1. Cu2 Ga2 Se1 Te3 (C2, no. 5), ε$_{biax}$ = -2.4% in the (001) plane: PET-OMat-S (machine-learned potential) ΔE vs. the undeformed cell 7.964 meV/atom, mean in-plane normal stress in the tension-positive convention -2.008 GPa